Within r2SCAN+rVV10, orthorhombic Rb₅O₂I (No. 63) is found to have a quadrupole coupling size (I) of 49.6 MHz and a highest NQR line (I) of 13.4 MHz. Within r²SCAN, cubic ScMgPdIn intermetallic (No. 216) is found to have a mean Bader charge (Sc) of 1.39 e, a mean Bader charge (Mg) of 1.47 e, a mean Bader charge (Pd) of -1.80 e and a mean Bader charge (In) of -1.05 e. triclinic SnZnP₂O₇ (No. 2) was studied in r2SCAN shifted to the HSE06 gap, where its refractive index at 589 nm (at 33° from c) equals 1.84, its refractive index at 589 nm (at 30° from b) equals 1.87 and its refractive index at 589 nm (at 37° from a) equals 1.94. Within r²SCAN, RhPtCu6 (P4/mmm) is found to have a unscreened plasma energy of free electrons of 5.65 eV, a plasmonic quality −ε1/ε2 at 633 nm of 0.52, a sunlight absorbed by an opaque piece of 32 %, a daylight through a 10 nm film of 25 %, a width of hyperbolic range of 0.00 eV and a mean interband ε2 from 800 to 2500 nm of 33.